Simulation summary

Crystal, System, Method, Remark, Migration barrier (within the (0 0 1) plane) [eV]
bulk 2H-tungsten(IV) selenide, "fluorine diffusing interstitially, -1 charge state", DFT-HSE06, "r2SCAN's barrier changed by -0.10 eV from the smaller supercell to the larger, so it may not be converged in the cell's size", 1.32